BaCuTiS3 in Cmcm, at 300 K; r²SCAN; lattice thermal conductivity: 3.1 W/(m K); isotopically pure lattice thermal conductivity: 3.2 W/(m K); lattice thermal conductivity in 100 nm grains: 2.4 W/(m K); lattice thermal diffusivity: 1.7 mm²/s; isochoric heat capacity: 1.87 MJ/(m³ K); heat capacity weighted anharmonic linewidth percent of frequency: 2.1
KNaTe in Pnma, at 300 K; r2SCAN+rVV10; lattice thermal conductivity: 1.3 W/(m K); isotopically pure lattice thermal conductivity: 1.4 W/(m K); lattice thermal conductivity in 100 nm grains: 1.0 W/(m K); lattice thermal diffusivity: 1.1 mm²/s; isochoric heat capacity: 1.22 MJ/(m³ K); heat capacity weighted anharmonic linewidth percent of frequency: 2.5
KGaCl4 in Pnna, at 300 K; r2SCAN+rVV10; lattice thermal conductivity: 0.50 W/(m K); isotopically pure lattice thermal conductivity: 0.50 W/(m K); lattice thermal conductivity in 100 nm grains: 0.47 W/(m K); lattice thermal diffusivity: 0.36 mm²/s; isochoric heat capacity: 1.39 MJ/(m³ K); heat capacity weighted anharmonic linewidth percent of frequency: 7.6
BaSr2Si3O9 in P-1, at 600 K; r²SCAN; lattice thermal conductivity (a): 1.0 W/(m K); lattice thermal conductivity (b): 1.0 W/(m K); lattice thermal conductivity (c): 1.0 W/(m K)